{"compound": "reaction chd* → cyclo[CH2CHCHCHCHCH]* + H* on Ir(111) precovered with 11.6 F per nm²", "system": "1.03 nm² cell, chd: 1,3-cyclohexadiene", "method": "harmonic transition-state theory on RPBE//rev-vdW-DF2", "remark": "may be too fast, as any rise to the separated fragments isn't counted", "log10 of the rate constant of the forward reaction in s⁻¹ at 200 °C": 8.0, "log10 of the rate constant of the forward reaction in s⁻¹ at 300 °C": 8.9, "log10 of the rate constant of the forward reaction in s⁻¹ at 400 °C": 9.5}
{"compound": "splitting of chemisorbed SiI2CH3 into adsorbed SiICH3 and an iodine adatom on Si-terminated MoSi2(112) with the tetragonal structure", "method": "harmonic transition-state theory on optB88-vdW//rev-vdW-DF2", "remark": "the same calculation in rev-vdW-DF2 missed its lab check on barriers", "log10 of the rate constant of the forward reaction in s⁻¹ at 200 °C": 7.9, "log10 of the rate constant of the forward reaction in s⁻¹ at 300 °C": 8.7, "log10 of the rate constant of the forward reaction in s⁻¹ at 400 °C": 9.2, "log10 of the reverse rate coefficient in s⁻¹ per surface site at 300 °C, for unit coverages of the reacting species": 5.8}
{"compound": "MoBr2* → MoBr* + Br* on Mo(110)", "method": "harmonic transition-state theory on r2SCAN+rVV10//rev-vdW-DF2", "remark": "the same calculation in rev-vdW-DF2 missed its lab check on barriers; the barrier may be too low, as DFT didn't follow the whole path", "log10 of the rate constant of the forward reaction in s⁻¹ at 200 °C": 10.8, "log10 of the rate constant of the forward reaction in s⁻¹ at 300 °C": 11.1, "log10 of the rate constant of the forward reaction in s⁻¹ at 400 °C": 11.3, "log10 of the reverse rate coefficient in s⁻¹ per surface site at 300 °C, for unit coverages of the reacting species": 9.8}
{"compound": "bond-breaking step that turns adsorbed IrCl(CO) into adsorbed Ir(CO) plus chlorine adatom on Al/Ir-terminated IrAl(110)", "method": "harmonic transition-state theory on r2SCAN+rVV10//rev-vdW-DF2", "remark": "the same calculation in rev-vdW-DF2 missed its lab check on barriers", "log10 of the rate constant of the forward reaction in s⁻¹ at 200 °C": 6.3, "log10 of the rate constant of the forward reaction in s⁻¹ at 300 °C": 7.4, "log10 of the rate constant of the forward reaction in s⁻¹ at 400 °C": 8.2, "log10 of the reverse rate coefficient in s⁻¹ per surface site at 300 °C, for unit coverages of the reacting species": 10.7}
{"compound": "reaction NiCl2* + H* → NiCl* + HCl* on the Al/Ni-terminated NiAl(110) surface", "method": "harmonic transition-state theory on optB88-vdW//rev-vdW-DF2", "remark": "the same calculation in rev-vdW-DF2 missed its lab check on barriers", "log10 of the forward rate constant in s⁻¹ at 200 °C, per site at unit coverages": -1.3, "log10 of the forward rate constant in s⁻¹ at 300 °C, per site at unit coverages": 1.4, "log10 of the forward rate constant in s⁻¹ at 400 °C, per site at unit coverages": 3.3, "log10 of the reverse rate coefficient in s⁻¹ per surface site at 300 °C, for unit coverages of the reacting species": 10.8}
{"compound": "the reaction MoO(OH)* → MoO* + OH* on Si-terminated Mo3Si(110)", "method": "harmonic transition-state theory on optB88-vdW//rev-vdW-DF2", "remark": "the same calculation in rev-vdW-DF2 missed its lab check on barriers", "log10 of the rate constant of the forward reaction in s⁻¹ at 200 °C": 4.5, "log10 of the rate constant of the forward reaction in s⁻¹ at 300 °C": 6.1, "log10 of the rate constant of the forward reaction in s⁻¹ at 400 °C": 7.1, "log10 of the reverse rate coefficient in s⁻¹ per surface site at 300 °C, for unit coverages of the reacting species": 9.1}
{"compound": "reaction TaCp(CO)4* → Ta(CO)4* + (Cp)* on Si-terminated TaSi2(10-12)", "method": "harmonic transition-state theory on RPBE//rev-vdW-DF2", "remark": "the surface itself rearranges; DFT didn't follow the whole path; the reactant is unbound in this method, so this means little", "log10 of the rate constant of the forward reaction in s⁻¹ at 200 °C": 3.6, "log10 of the rate constant of the forward reaction in s⁻¹ at 300 °C": 5.4, "log10 of the rate constant of the forward reaction in s⁻¹ at 400 °C": 6.6}
{"compound": "reaction Ru(acac)2(CO)2* → Ru(acac)(CO)2* + acac* on Ru(10-15)", "system": "acac: acetylacetonate", "method": "harmonic transition-state theory on optB88-vdW//rev-vdW-DF2", "remark": "the same calculation in rev-vdW-DF2 missed its lab check on barriers; DFT didn't follow the whole path", "log10 of the rate constant of the forward reaction in s⁻¹ at 200 °C": 12.2, "log10 of the rate constant of the forward reaction in s⁻¹ at 300 °C": 12.3, "log10 of the rate constant of the forward reaction in s⁻¹ at 400 °C": 12.3, "log10 of the reverse rate coefficient in s⁻¹ per surface site at 300 °C, for unit coverages of the reacting species": -13.4, "log10 of the reaction probability per gas-surface collision at 300 °C": 0.0}
{"compound": "reaction BH3* + Cl* → BH2* + HCl* on Rh(111) precovered with 4.0 Cl per nm²", "system": "1.01 nm² cell", "method": "harmonic transition-state theory on rev-vdW-DF2", "remark": "this method missed its lab check on clean surfaces' barriers; only an estimate, as no saddle converged", "log10 of the forward rate constant in s⁻¹ at 200 °C, per site at unit coverages": 2.9, "log10 of the forward rate constant in s⁻¹ at 300 °C, per site at unit coverages": 4.8, "log10 of the forward rate constant in s⁻¹ at 400 °C, per site at unit coverages": 6.1}
{"compound": "the reaction Co(tmeda)Cl2* + SiCl3* → Co(tmeda)Cl* + SiCl4* on Co/Si-terminated CoSi(100)", "system": "tmeda: tetramethylethylenediamine", "method": "harmonic transition-state theory on RPBE//rev-vdW-DF2", "remark": "the saddle has no imaginary mode on a rigid slab; the barrier may be far too high, as the path may not begin at the reactant's lowest pose", "log10 of the forward rate constant in s⁻¹ at 200 °C, per site at unit coverages": -5.6, "log10 of the forward rate constant in s⁻¹ at 300 °C, per site at unit coverages": -2.2, "log10 of the forward rate constant in s⁻¹ at 400 °C, per site at unit coverages": 0.2, "log10 of the reverse rate coefficient in s⁻¹ per surface site at 300 °C, for unit coverages of the reacting species": 6.7}
{"compound": "the reaction SiBr2N(CH3)2* → N(CH3)2* + SiBr2* on Si-terminated tetragonal WSi2(112)", "method": "harmonic transition-state theory on r2SCAN+rVV10//rev-vdW-DF2", "remark": "the same calculation in rev-vdW-DF2 missed its lab check on barriers", "log10 of the rate constant of the forward reaction in s⁻¹ at 200 °C": 10.2, "log10 of the rate constant of the forward reaction in s⁻¹ at 300 °C": 10.8, "log10 of the rate constant of the forward reaction in s⁻¹ at 400 °C": 11.1, "log10 of the reverse rate coefficient in s⁻¹ per surface site at 300 °C, for unit coverages of the reacting species": 9.7}
{"compound": "surface reaction SiBr2I(a) → SiBr2(a) + I(a) on the Si termination of TiSi(210) (unit cell axes b < c < a)", "method": "harmonic transition-state theory on optB88-vdW//rev-vdW-DF2", "remark": "the same calculation in rev-vdW-DF2 missed its lab check on barriers; no saddle, as the path falls straight to the products", "log10 of the rate constant of the forward reaction in s⁻¹ at 200 °C": 13.0, "log10 of the rate constant of the forward reaction in s⁻¹ at 300 °C": 13.1, "log10 of the rate constant of the forward reaction in s⁻¹ at 400 °C": 13.1, "log10 of the reverse rate coefficient in s⁻¹ per surface site at 300 °C, for unit coverages of the reacting species": 11.6}